Calculated properties

V-doped ZnO (P63mc, 6.25% of Zn sites substituted, 2.6×10²¹ cm⁻³), periodic array of neutral dopants, at the undoped r2SCAN lattice, no spin-orbit coupling | TASK on r2SCAN geometries (remark: not checked against measurements; dopant states pin the Fermi level, so the carrier count is an estimate) | mean position of the second-lowest majority-spin-channel V-d state in the conduction band with respect to the valence-band top 4.09 eV | E_min − E_VBM of the second-lowest majority-spin V d level in the conduction band 3.93 eV | maximum energy of the second-lowest majority-spin V d level within the conduction band above the VBM 4.39 eV | filling of the second majority-spin V d level counted up from the lowest, in the conduction band 0.0 % | V character of the second-lowest majority-spin V d resonance in the conduction band 71 %
(0001)-oriented β-Si3N4 with 6.0 NH2 and 6.0 NH surface species per nm², band of the C-C stretch of CH3 bonded to C (mixed with the N-C stretch of CH2 bonded to C and N; Si-N stretch of NH bonded to Hf and Si; the lower in wavenumber of 2 such; 2 modes per cell) at the reacting site after the step N-H* + Hf(NEtMe)4 → N-Hf(NEtMe)3* + HNEtMe, 1.5 nm² cell | GGA-PBEsol (remark: the product may have lower forms) | mean length of the bonds involved in the stretch 1.526 Å
zircon-type ZrSiO4, complex of a F dopant on an O site and a La dopant on a Zr site, charge +1, spin 1/2, about C1 symmetry, nucleus: Zr with 8 O at 2.05 to 2.31 Å, 2.11 Å from the atom with the most spin | PBEsol on HSE06 geometries (remark: the defect's images may have set the spin's place; the isotropic part lacks core polarization) | ⁹¹Zr dipolar hyperfine term T (A∥ = a_iso + 2T) 0.34 MHz
adsorbed Ti monomer on W(110) stretched biaxially by 1.5% | r2SCAN+rVV10 (remark: not checked against measurements) | Ea for hopping along the fast-diffusion direction 0.511 eV
aqueous reaction Si(NH2)3-NH2 + OH⁻ (Si–N scission, SiN_x cluster model), 4 further explicit waters, etchant at 1 mol/L, associative path | PBE0-D3(BJ)/SMD//B3LYP-D4 (remark: this method missed its lab check; ωB97M-V's Si-N barriers are far below those from measured etch rates) | largest free energy barrier at 25 °C measured from the reactants or any preceding minimum 62.7 kJ mol⁻¹ | log10(k_Eyring/s⁻¹) per bond at 25 °C with 1 mol/L etchant 1.8
N dangling bond (backed by two Si) with added CH3 near the interface of nitrided SiO2 on Si(001), 2.0 Å into the amorphous SiO2 from interface 2 | HSE (remark: one site in one model; the site was built around H, so may be tight; a lower structure may be missing; not checked against measurements) | binding energy with respect to a gas-phase CH3 radical, positive when bound, with charge q = 0 before and after 2.66 eV | Eb (positive = bound) vs. free CH3 radical, EF = E_VBM of Si 2.42 eV | CH3-radical binding energy, positive if bound, Fermi level at the gap center of Si 1.85 eV | Eb relative to an isolated CH3 radical (positive if bound), EF at the conduction-band minimum of Si 1.29 eV
one Si atom on suspended monolayer hexagonal BN with a tetravacancy of one B and its three bonded neighbours | rev-vdW-DF2 on r2SCAN+rVV10 geometries (remark: barely checked against measurements) | energy required to remove the atom from its most stable site to the free-atom state 2.64 eV | ΔE vs a pristine-sheet adatom (deepest site) -1.87 eV
bare (-111) surface of monoclinic ZrO2, intact adsorbed SiH3(NiPr2), coverage 0.75 per nm² | r2SCAN on r2SCAN+rVV10 geometries | vacuum level (VL) shift due to the adsorbate, referenced to the adsorbate-free surface -0.22 eV
zinc-blende gallium monophosphide [F-43m, no. 216], complex of a Cd dopant on a Ga site and the P vacancy, in its lowest form at each charge | DD-r2SCAN (remark: not checked against measurements) | lowest of the three principal elastic dipole components, charge -1, Fermi level pinned to the VBM (positive = lattice dilation) -12.5 eV | middle eigenvalue of the elastic dipole tensor, charge state -1, EF at the valence band maximum (positive for lattice expansion) -8.2 eV | largest elastic dipole eigenvalue at charge -1, Fermi energy at the valence-band maximum (positive if the lattice expands) 0.1 eV
GaF3(01-12) at its fivefold site, reaction Ga* + F* + H2O(g) → Ga(OH)* + HF(g) at a top Ga atom (originally bonded to 5 F), 2.01 nm² cell | HSE06-D3(BJ)//r2SCAN+rVV10 (remark: not checked against measurements) | ligand uptake energy (negative = exothermic) -0.33 eV
aqueous reaction H15FSi10 (SMILES F[Si]12[SiH2][SiH]3[SiH2][SiH]([SiH2][SiH]([SiH2]3)[SiH2]1)[SiH2]2) + HOCl → HCl + H15FOSi10 (SMILES F[Si]12O[SiH2][SiH]3[SiH2][SiH]([SiH2][SiH]([SiH2]3)[SiH2]1)[SiH2]2), undissociated molecules at 1 mol/L in pure water, no explicit solvent | LC-ωPBE-D3(BJ)/SMD//B3LYP-D4 (remark: checked against only a few measurements) | ΔG at 25 °C -407.6 kJ mol⁻¹
A-type lanthanum(III) oxide, complex of a N dopant on an O site and H in an interstitial position, charge +1, spin 1/2, on the O site with 6 La at a mean 2.73 Å, about C1 symmetry, nucleus: La with 6 O at 2.30 to 2.78 Å and 1 N at 2.78 Å, 2.78 Å from the atom with the most spin | HSE (remark: this charge is never the stable one) | ∫(ρ↑ − ρ↓) dV over the atom's Voronoi cell 0.012 electrons | spin-up minus spin-down s occupation in the atom's PAW sphere 0.001 electrons | PAW-sphere p spin population of the atom 0.008 electrons | Nf↑ − Nf↓ in the atom's PAW sphere 0.001 electrons
the intermediate in the aqueous cleavage of the Hf-O bond of Hf(OH)3-OZr(OH)3 (a cluster model of doped or mixed HfO2) by F⁻, 3 further explicit waters, etchant at 1 mol/L, a path on which the metal first binds the new group; at this point: with the bond whole and a new group other than water on the metal | B3LYP-D4/C-PCM | Hf–O_LG distance (LG: leaving group) 2.179 Å | hafnium–fluorine distance in the new bond 2.036 Å | entering group–reaction centre–leaving group bond angle 87 °
a-GaZnO (Ga:Zn = 2:1), O atom (bonded to 2 Ga and 1 Zn; 2.98 Å from the defect) at an O vacancy (charge +2; the missing O was bonded to 2 Ga and 1 Zn; nearest metals Zn at 1.9 Å, Ga at 1.9 Å, Ga at 3.0 Å, Zn at 3.3 Å and Ga at 3.5 Å) | HSE06 on r2SCAN geometries (remark: such values missed their lab check; a learned potential made the glass) | oxygen-17 quadrupolar coupling C_Q 3.47 MHz
the reaction SiBrCH3* → CH3* + SiBr* on Si/Ti-terminated C54-TiSi2(131) (axes a < b < c) | r2SCAN+rVV10//rev-vdW-DF2 (remark: the same calculation in rev-vdW-DF2 missed its lab check; the saddle has no imaginary mode on a rigid slab; the barrier may be too low, as DFT didn't follow the whole path) | energy barrier for the surface reaction from the adsorbed initial state 1.28 eV
α-AlF3(01-12) with one added AlF3 unit, ligand transfer F* + AlCl3 → Cl* + AlFCl2, which hands Cl to the added Al atom (originally bonded to 5 F), 1.92 nm² cell | r2SCAN+rVV10 (remark: this method missed its lab check on barriers; a higher saddle may lie on the way; a lower path may exist; a more strongly bound state lies off this path; the barrier may be largely the molecule's release from another site) | overall barrier including desorption (largest rise from any state to a later one) 2.62 eV
Si0.5Ge0.5(100)-(2×1), with one H on each dimer atom, etch step (*GeH)(*Si)2SiH + Cl2(g) → (*GeH)(*Si)SiHCl + *SiCl (Cl2 breaking the Si-Si back bond), at the Si that starts bonded to H at 1.49, Si at 2.35, Si at 2.36 and Ge at 2.46 Å, whose 2.36 Å bond breaks, 1.22 nm² cell | rev-vdW-DF2//r2SCAN+rVV10 (remark: not checked against measurements; one random arrangement of the alloy) | ΔE_ads prior to reaction (< 0 when bound) -0.36 eV | ΔE_rxn from isolated reactants to product -2.14 eV
InAl7N8 [Cm], interstitial O, an ordered alloy | DD-RSH-CAM (remark: a lower state may be missing; this method missed its lab check) | E(+/0) - E_VBM 1.67 eV
the aqueous cleavage of the Si-O bond of Si(CH3)2-O in the ring Si(CH3)2O(SiH2O) (a cluster model of a low-k organosilicate) by F⁻, 3 further explicit waters, etchant at 1 mol/L, associative path | ωB97M-V/SMD//B3LYP-D4 (remark: this method missed its lab check; the change with temperature is unreliable) | largest free energy barrier at 80 °C measured from the reactants or any preceding minimum 44.8 kJ mol⁻¹ | log10(k_Eyring/s⁻¹) per bond at 80 °C with 1 mol/L etchant 6.2
O at a subsurface interstitial site of the Si/Ti-terminated TiSi(210) surface, axes b < c < a, the most weakly bound atom of an adsorbed layer of 5.1 O atoms/nm² (5 per cell), with the others left on the surface, most stable site up to 2.15 Å deep | rev-vdW-DF2 | ν_min(O) (lowest of 3 modes, fixed host) 390 cm-1 | O vibrational frequency (second highest of three modes, frozen lattice) 444 cm-1 | highest of the three O normal-mode frequencies in a rigid host 520 cm-1
the reaction SiBrCl* → SiCl* + Br* on Sc/Si-terminated ScSi(010) (axes c < a < b) | optB88-vdW//rev-vdW-DF2 (remark: not checked against measurements; a bond is so stretched that an adsorbate may be little more than its pieces) | reaction energy with each species adsorbed separately -1.22 eV
ferroelectric Pca2_1 Hf0.5Zr0.5O2(001) film sandwiched between Mo(110) electrodes under short-circuit conditions, 8 cation planes thick, ordered alloy, bcc Mo strained to fit the film, abrupt single-domain model, polarization counted from cubic fluorite, with Zr in place of all the outermost cations at its top interface, polarized toward the top interface | RPBE on r2SCAN+rVV10 geometries (remark: the same calculation in HSE06 missed its lab check) | n-type SBH (polarization away from the interface) 1.47 eV | Schottky barrier for electrons ΦBn (P toward the contact) 1.99 eV | hole SBH at the interface on the tail side of the polarization vector 2.70 eV | p-type SBH (polarization into the interface) 2.18 eV
HfB2 [P6/mmm], AlB2-type structure, in tension along [0001], other stresses relaxed | r²SCAN | Hf-B bond length (most elongated bond of this type) under a tensile strain of 12.5% 2.647 Å | Hf-B bond length (most elongated bond of this type) under a tensile strain of 15% 2.676 Å | Hf-B bond length (most elongated bond of this type) under a tensile strain of 17.5% 2.706 Å | Hf-B bond length (most elongated bond of this type) under a tensile strain of 20% 2.737 Å | Hf-B bond length (most elongated bond of this type) under a tensile strain of 22.5% 2.768 Å | Hf-B bond length (most elongated bond of this type) under a tensile strain of 25% 2.800 Å
non-crystalline HfO2 carrying 6.7 fluorine atoms per nm² of surface, N atom (bonded to 2 C and Hf; one of 2 alike) of intact adsorbed Hf(NMe2)4, coverage 0.84 per nm² | r2SCAN ΔSCF on r2SCAN+rVV10 geometries (remark: its lab check passed, but had no case like this; one small patch, and a learned potential made the glass; the surface is metastable, as it has a lower form) | N 1s binding energy (referenced to the vacuum level of the adsorbate-free surface, calibrated to one measured line) 403.75 eV